{"formula": "CsGaS2-mC16", "xc": "DFT-r2SCAN", "ΔHf [eV per atom]": -1.26}
{"formula": "Hf2 N6 Nb3 W1", "sg": "P3m1", "xc": "DFT-PBE", "ΔHf [eV per atom]": -1.05}
{"formula": "arsenious sulfide", "sg": "P21/c", "measured": "formation enthalpy = -96.2 kJ/mol (orpiment, 298.15 K)", "xc": "PBE+D3(BJ)", "ΔHf [eV per atom]": -0.21}
{"formula": "C3 Ge5", "sg": "P-43m", "xc": "DFT-PBE", "ΔHf [eV per atom]": 0.60}
{"formula": "La3ScGe4Si4", "sg": "C222", "xc": "PET-OMAD-S (machine-learned potential)", "ΔHf [eV per atom]": -0.57}
{"formula": "BaSrTi2O6", "sg": "Cm", "xc": "DFT-PBEsol", "ΔHf [eV per atom]": -3.24}
{"formula": "Al2 Cd1 In2 Mg1 S8", "sg": "Imm2", "xc": "DFT-PBE", "ΔHf [eV per atom]": -0.87}
{"formula": "CdZnSeTe", "sg": "R3m", "xc": "PET-OMat-S (machine-learned potential)", "ΔHf [eV per atom]": -0.50}
{"formula": "Ca1 Cd3 Cl12 Rb4", "sg": "Im-3m", "xc": "RPBE", "remark": "doubtful: it includes the strain energy of another functional's geometry", "ΔHf [eV per atom]": -1.80}
{"formula": "C1 Ge1 Si4", "sg": "Imm2", "xc": "PET-OMat-S (machine-learned potential)", "ΔHf [eV per atom]": 0.28}
{"formula": "O8 Si3 Ti1", "sg": "Immm", "xc": "DFT-PBE", "remark": "doubtful: it includes the strain energy of another functional's geometry", "ΔHf [eV per atom]": -2.57}
{"formula": "mackinawite (iron monosulfide)", "measured": "FeS (phase not stated): formation enthalpy = -96.2 kJ/mol (298 K)", "xc": "r²SCAN+rVV10", "remark": "doubtful: it includes the strain energy of another functional's geometry", "ΔHf [eV per atom]": -0.35}
{"formula": "In1 K1 Te2", "sg": "I4/mcm", "xc": "PET-OMat-S+D3(BJ) (machine-learned potential)", "ΔHf [eV per atom]": -0.71}
{"formula": "ordered Mo0.75W0.25O3", "sg": "Im-3m", "xc": "DFT-PBEsol", "remark": "doubtful: it includes the strain energy of another functional's geometry", "ΔHf [eV per atom]": -2.02}
{"formula": "Ga2 Hf5 N2 Zr1", "sg": "Cm", "xc": "PET-MAD-S 1.6 (machine-learned potential)", "ΔHf [eV per atom]": -1.12}
{"formula": "β-Sn3N4", "sg": "P63/m", "xc": "DFT-PBEsol", "ΔHf [eV per atom]": 0.21}
{"formula": "Ge1 N8 Si1 Sn4", "sg": "Pm", "xc": "PET-OMAD-S (machine-learned potential)", "ΔHf [eV per atom]": -0.05}
{"formula": "As3 Br2 I1 Nb3", "sg": "Cm", "xc": "DFT (LDA)", "remark": "doubtful: it includes the strain energy of another functional's geometry", "ΔHf [eV per atom]": -0.47}
{"formula": "Ge1 Pb1 S1 Se1", "sg": "Pmn21", "xc": "DFT-PBEsol", "ΔHf [eV per atom]": -0.38}
{"formula": "Ga8 N3 P5", "sg": "I-4m2", "xc": "PBEsol+D3(BJ)", "remark": "doubtful: it includes the strain energy of another functional's geometry", "ΔHf [eV per atom]": -0.31}
{"formula": "Cl1 H1 Li2", "sg": "R-3m", "xc": "DFT-PBEsol", "ΔHf [eV per atom]": -1.07}
{"formula": "Cd1 Pt2 Sr2", "sg": "Immm", "xc": "DFT-PBEsol", "ΔHf [eV per atom]": -0.70}
{"formula": "Ga1 In1 Mg1 O4", "sg": "Imma", "xc": "DFT-PBEsol", "remark": "doubtful: it includes the strain energy of another functional's geometry", "ΔHf [eV per atom]": -2.08}
{"formula": "ZrGa2-type TiAl2", "xc": "DFT (LDA)", "remark": "doubtful: it includes the strain energy of another functional's geometry", "ΔHf [eV per atom]": -0.45}
{"formula": "barium diselenide", "sg": "C2/c", "xc": "DFT-PBE", "ΔHf [eV per atom]": -1.42}
{"formula": "ordered Hf0.5Zr0.5Si", "sg": "Pmc21", "xc": "DFT-PBE", "ΔHf [eV per atom]": -0.88}
{"formula": "K2NaLiTa4O12", "sg": "Amm2", "xc": "DFT-PBEsol", "ΔHf [eV per atom]": -2.72}
{"formula": "Ge1 Se1 Sn1 Te1", "sg": "P21/m", "xc": "PET-OMat-S (machine-learned potential)", "remark": "doubtful: it includes the strain energy of another functional's geometry", "ΔHf [eV per atom]": -0.21}
{"formula": "ordered In0.5Ga0.5Se", "sg": "P3m1", "case": "nanosheet, 1 layer", "xc": "PBE+D3(BJ)", "ΔHf [eV per atom]": -0.43}
{"formula": "AgTeSe2", "sg": "I4/mmm", "xc": "DFT-PBE", "ΔHf [eV per atom]": 0.00}
{"formula": "Ga2SeS", "sg": "R3m", "xc": "PET-OMat-S+D3(BJ) (machine-learned potential)", "ΔHf [eV per atom]": -0.63}
{"formula": "O6 Si2 Ti1", "sg": "C2", "xc": "DFT-PBEsol", "ΔHf [eV per atom]": -2.93}